{"compound": "Mg3Pt", "space_group": "P63cm", "system": "r2SCAN structure", "method": "r2SCAN + SOC + Boltzmann transport with a constant mean free path", "remark": "not checked against measurements", "[ρ(B) − ρ(0)]/ρ(0) (orbital, B ⊥ J, mean of three axes, Bλ = 100 T nm) [%]": 8.6, "[ρ(B) − ρ(0)]/ρ(0) (orbital, B ⊥ J, mean of three axes, Bλ = 1000 T nm) [%]": 140, "longitudinal orbital MR ratio [ρ(B) − ρ(0)]/ρ(0) at Bℓ = 100 T nm, three-axis mean [%]": 3.1, "longitudinal orbital MR ratio [ρ(B) − ρ(0)]/ρ(0) at Bℓ = 1000 T nm, three-axis mean [%]": 37}
{"compound": "lutetium palladium telluride Lu7Pd2Te2", "space_group": "No. 44", "system": "r2SCAN structure, axes a < c < b", "method": "PBEsol + Boltzmann transport with a constant mean free path", "remark": "not checked against measurements", "[ρ(B) − ρ(0)]/ρ(0) (orbital, B ⊥ J, mean of three axes, Bλ = 100 T nm) [%]": 2.4, "[ρ(B) − ρ(0)]/ρ(0) (orbital, B ⊥ J, mean of three axes, Bλ = 1000 T nm) [%]": 91, "longitudinal orbital MR ratio [ρ(B) − ρ(0)]/ρ(0) at Bℓ = 100 T nm, three-axis mean [%]": 1.3, "longitudinal orbital MR ratio [ρ(B) − ρ(0)]/ρ(0) at Bℓ = 1000 T nm, three-axis mean [%]": 34}